- Sn-decorated Σ5 (310)[001] symmetric tilt grain boundary in bcc Mo, boundary loaded with 1.27 solute atoms per nm²: r2SCAN (remark: this method missed its lab check) segregation energy from its most stable site in bulk Mo (negative if bound) (most stable site) -0.65 eV